DFT results

We ran r²SCAN+rVV10 on RbTlBeBr4 in No. 11 and found that its Rb 4p PDOS per atom integrated over occupied states is 6.0, its DOS-weighted average of E − E_VBM over occupied Rb 4p states is -9.01 eV, its Tl 6s PDOS per atom integrated over occupied states is 2.0, its DOS-weighted average of E − E_VBM over occupied Tl 6s states is -3.07 eV, its Tl 6p PDOS per atom integrated over occupied states is 0.7 and its Br 4p PDOS per atom integrated over occupied states is 5.4.
When C17H14O in No. 2 is calculated with r²SCAN+rVV10, the C 2p PDOS per atom integrated over occupied states is 2.8, the DOS-weighted average of E − E_VBM over occupied C 2p states is -4.78 eV, the H 1s PDOS per atom integrated over occupied states is 0.7, the DOS-weighted average of E − E_VBM over occupied H 1s states is -5.53 eV, the O 2p PDOS per atom integrated over occupied states is 4.6 and the DOS-weighted average of E − E_VBM over occupied O 2p states is -3.75 eV.
When Au6SnBi in No. 25 is calculated with r²SCAN, the Bi 6s PDOS per atom integrated over occupied states is 2.0, the occupied Bi 6s band center relative to the Fermi level is -11.12 eV, the Bi 6p PDOS per atom integrated over occupied states is 3.2 and the occupied Bi 6p band center relative to the Fermi level is -3.79 eV.
When Ca2AlVO6 in C2/m is calculated with r²SCAN, the Al 3p PDOS per atom integrated over occupied states is 0.6, the DOS-weighted average of E − E_VBM over occupied Al 3p states is -4.28 eV, the V 3d PDOS per atom integrated over occupied states is 2.9, the DOS-weighted average of E − E_VBM over occupied V 3d states is -4.04 eV, the O 2p PDOS per atom integrated over occupied states is 5.1 and the DOS-weighted average of E − E_VBM over occupied O 2p states is -2.53 eV.
When La12Ag5In in No. 71 is calculated with r²SCAN, the La 5d PDOS per atom integrated over occupied states is 2.2, the occupied La 5d band center relative to the Fermi level is -1.16 eV, the La 4f PDOS per atom integrated over occupied states is 0.1, the occupied La 4f band center relative to the Fermi level is -1.00 eV, the Ag 4d PDOS per atom integrated over occupied states is 9.7 and the occupied Ag 4d band center relative to the Fermi level is -5.23 eV.
We ran r²SCAN on Ca2Pt3CuSb4 in No. 115 and found that its Pt 5d PDOS per atom integrated over occupied states is 9.2, its occupied Pt 5d band center relative to the Fermi level is -3.71 eV, its Cu 3d PDOS per atom integrated over occupied states is 9.8, its occupied Cu 3d band center relative to the Fermi level is -3.06 eV, its Sb 5s PDOS per atom integrated over occupied states is 1.7 and its occupied Sb 5s band center relative to the Fermi level is -9.91 eV.
We ran r²SCAN on YHfRh in No. 74 and found that its Y 4d PDOS per atom integrated over occupied states is 2.1, its occupied Y 4d band center relative to the Fermi level is -1.81 eV, its Hf 5d PDOS per atom integrated over occupied states is 3.0, its occupied Hf 5d band center relative to the Fermi level is -1.91 eV, its Rh 4d PDOS per atom integrated over occupied states is 8.3 and its occupied Rh 4d band center relative to the Fermi level is -2.80 eV.
When calcium disilicide (CaSi2) in No. 186 is calculated with r²SCAN, the Si 3p PDOS per atom integrated over occupied states is 3.2 and the occupied Si 3p band center relative to the Fermi level is -3.80 eV.
When Cr2RhPt9 in No. 123 is calculated with r²SCAN, the Cr 3d PDOS per atom integrated over occupied states is 4.9, the occupied Cr 3d band center relative to the Fermi level is -2.19 eV, the Rh 4d PDOS per atom integrated over occupied states is 8.2, the occupied Rh 4d band center relative to the Fermi level is -2.55 eV, the Pt 5d PDOS per atom integrated over occupied states is 8.9 and the occupied Pt 5d band center relative to the Fermi level is -3.66 eV.
We ran r²SCAN on Hf4CuZn3 in No. 123 and found that its Hf 5d PDOS per atom integrated over occupied states is 3.5, its occupied Hf 5d band center relative to the Fermi level is -2.04 eV, its Cu 3d PDOS per atom integrated over occupied states is 9.6, its occupied Cu 3d band center relative to the Fermi level is -3.44 eV, its Zn 3d PDOS per atom integrated over occupied states is 9.9 and its occupied Zn 3d band center relative to the Fermi level is -7.44 eV.
We ran r²SCAN on Fe2Ir in No. 12 and found that its Fe 3d PDOS per atom integrated over occupied states is 6.6, its occupied Fe 3d band center relative to the Fermi level is -3.03 eV, its Ir 5d PDOS per atom integrated over occupied states is 8.1 and its occupied Ir 5d band center relative to the Fermi level is -3.54 eV.
When CsTl3Br8 in No. 164 is calculated with r²SCAN+rVV10, the Cs 5p PDOS per atom integrated over occupied states is 6.0, the DOS-weighted average of E − E_VBM over occupied Cs 5p states is -6.41 eV, the Tl 6s PDOS per atom integrated over occupied states is 1.4, the DOS-weighted average of E − E_VBM over occupied Tl 6s states is -4.50 eV, the Tl 6p PDOS per atom integrated over occupied states is 1.2 and the Br 4p PDOS per atom integrated over occupied states is 5.4.
When K2Ti(O2)F4·H2O in P21/c is calculated with r²SCAN, the K 3p PDOS per atom integrated over occupied states is 6.0, the DOS-weighted average of E − E_VBM over occupied K 3p states is -11.86 eV, the Ti 3d PDOS per atom integrated over occupied states is 1.8, the DOS-weighted average of E − E_VBM over occupied Ti 3d states is -4.30 eV, the O 2p PDOS per atom integrated over occupied states is 4.6 and the DOS-weighted average of E − E_VBM over occupied O 2p states is -3.64 eV.
We ran r²SCAN+rVV10 on C15H18ClNO in No. 2 and found that its N 2p PDOS per atom integrated over occupied states is 3.2, its DOS-weighted average of E − E_VBM over occupied N 2p states is -4.29 eV, its Cl 3p PDOS per atom integrated over occupied states is 5.1 and its DOS-weighted average of E − E_VBM over occupied Cl 3p states is -3.33 eV.
When La2Ni15Ag2 in No. 166 is calculated with r²SCAN, the La 5d PDOS per atom integrated over occupied states is 2.5, the occupied La 5d band center relative to the Fermi level is -2.88 eV, the La 4f PDOS per atom integrated over occupied states is 0.2, the occupied La 4f band center relative to the Fermi level is -1.86 eV, the Ni 3d PDOS per atom integrated over occupied states is 8.8 and the occupied Ni 3d band center relative to the Fermi level is -1.89 eV.
We ran r²SCAN on Pd7As2Se2 in No. 12 and found that its Pd 4d PDOS per atom integrated over occupied states is 9.2, its occupied Pd 4d band center relative to the Fermi level is -3.03 eV, its As 4s PDOS per atom integrated over occupied states is 1.7, its occupied As 4s band center relative to the Fermi level is -11.75 eV, its As 4p PDOS per atom integrated over occupied states is 3.3 and its occupied As 4p band center relative to the Fermi level is -4.51 eV.